Simulation summary

When the gas-phase protolysis WH2Cp2 + CH3CH(CH3)OH → WH(CH3CH(CH3)O)Cp2 + H2 is calculated with transition-state theory with Eckart tunneling on PW6B95-D3(BJ)//ωB97X-D3(BJ) (remark: the same calculation in ωB97M-V missed its lab check on rates), the log10 of the rate constant in cm³ molecule⁻¹ s⁻¹ (100 °C, high-pressure limit) is -46.1, the log10 of the rate constant in cm³ molecule⁻¹ s⁻¹ (200 °C, high-pressure limit) is -39.7, the log10 of the rate constant in cm³ molecule⁻¹ s⁻¹ (300 °C, high-pressure limit) is -35.5 and the log10 of the rate constant in cm³ molecule⁻¹ s⁻¹ (400 °C, high-pressure limit) is -32.4.

We ran transition-state theory on rev-vdW-DF2 with r2SCAN+rVV10's prefactor on a single Au adatom on 1.5%-biaxially-tensile-strained graphene (remark: the same calculation in r2SCAN+rVV10 missed its lab check on barriers; only a scale, as the barrier is under 3 kT) and found that its rate per path of hopping in the easiest direction (25 °C) is 1.5e+11 s⁻¹, its rate per path of hopping in the easiest direction (100 °C) is 2e+11 s⁻¹, its rate per path of hopping in the easiest direction (250 °C) is 2.8e+11 s⁻¹ and its rate per path of hopping in the easiest direction (400 °C) is 3.3e+11 s⁻¹.